With r2SCAN meta-GGA, we obtain for the (11-20) face of trigonal TiNbCAs [P-3m1, No. 164] (film thickness 6.5 Å) a work function of 4.25 eV.
Calculations on the (001) face of monoclinic V<sub>2</sub>Au [C2/m, No. 12] (film thickness 5.9 Å) with DFT (PBEsol) yield a work function of 4.76 eV.
With optPBE-vdW, we obtain for the (11-20) face of hexagonal Hf<sub>4</sub>AuC<sub>2</sub>P [P-6m2, No. 187] (film thickness 8.3 Å) a work function of 4.05 eV.
Calculations on the (110) face of tetragonal Ca<sub>5</sub>Au<sub>4</sub>Ge [P4/mmm, No. 123] (film thickness 10.0 Å) with HSE06 hybrid DFT yield a work function of 2.93 eV.
With vdW-DF3-opt2, we obtain for the (001) face of tetragonal Rh<sub>2</sub>Zn [I4/mmm, No. 139] (film thickness 21.9 Å) a work function of 5.44 eV.
With DFT-LDA, we obtain for the (100) face of orthorhombic ScGaAl [Pnma, No. 62] (film thickness 9.9 Å) a work function of 2.93 eV.
With TM, we obtain for the (10-11) face of rhombohedral Rh<sub>2</sub>AgSn<sub>4</sub> [R-3m, No. 166] (film thickness 7.3 Å) a work function of 4.32 eV.
With r2SCAN meta-GGA, we obtain for the (001) face of orthorhombic BaCuSn<sub>2</sub> [Cmcm, No. 63] (film thickness 9.2 Å) a work function of 3.68 eV.
Calculations on the (110) face of cubic VMnAl<sub>2</sub> [F-43m, No. 216] (film thickness 16.6 Å) with DFT (PBEsol) (remark: doubtful) yield a work function of 4.64 eV.
With DFT (PBEsol), we obtain for a thin (001)-oriented layer of AuCuIn (thickness t ≈ 14 Å (ordered-cell indices), Pd substitution at the outermost In sites) a work function of 5.15 eV.
With DFT (PBEsol), we obtain for the (010) face of orthorhombic ScTiN [Pnma, No. 62] (film thickness 9.4 Å) a work function of 3.02 eV.
With BEEF-vdW, we obtain for the (10-10) face of trigonal YSc<sub>2</sub>S<sub>3</sub> [P-3m1, No. 164] (film thickness 12.9 Å) a work function of 3.93 eV.
Calculations on the (100) surface of LaRhNiSnSb [P4/nmm] (6.6 Å film) with r2SCAN+rVV10 yield a work function of 4.00 eV.
With r2SCAN meta-GGA, we obtain for the (100) face of orthorhombic WCrB [Immm, No. 71] (film thickness 4.6 Å) a work function of 4.56 eV.
With HSE06 hybrid DFT, we obtain for the (110) surface of TaMo3 [Fm-3m] (13.4 Å film) a work function of 4.55 eV.
With r2SCAN meta-GGA, we obtain for the (110) face of tetragonal NiAu<sub>2</sub> [I4/mmm, No. 139] (film thickness 8.0 Å) a work function of 5.19 eV.
With DFT (PBEsol), we obtain for the (110) face of tetragonal Sr<sub>2</sub>PdAg [P4/mmm, No. 123] (film thickness 10.6 Å) a work function of 2.53 eV.
Calculations on a (001) film of TiGa2 (about 12 Å thick) with DFT (PBEsol) yield a work function of 4.12 eV.
Calculations on the (110) face of tetragonal Ta<sub>2</sub>Ru<sub>3</sub>IrAl<sub>2</sub> [P4mm, No. 99] (film thickness 6.5 Å) with HSE06 hybrid DFT yield a work function of 4.73 eV.
Calculations on the (110) surface of Pu [Fddd] (10.3 Å film) with DFT (PBEsol) yield a work function of 3.55 eV.
With r2SCAN meta-GGA, we obtain for a thin (110)-oriented layer of TiMoC (≈8 Å thick, Ti → V substitution at the outermost Ti sites) a work function of 3.79 eV.
With DFT (PBEsol), we obtain for the (0001) surface of Ag4In [R-3m] (11.7 Å film) a work function of 4.56 eV.
With DFT-LDA, we obtain for a substitutional silicon impurity at the gallium site (Si<sub>Ga</sub>) in a sheet of Mn<sub>2</sub>Ga<sub>2</sub>Se<sub>5</sub> (25% Si substitution) (remark: not the ground state; doubtful) a work function of 4.02 eV.
With rev-vdW-DF2, we obtain for a thin (11-20)-oriented layer of Y<sub>4</sub>PdCu<sub>2</sub>Zn (film thickness ~7 Å, {110}-oriented with respect to the parent cubic axes) a work function of 3.54 eV.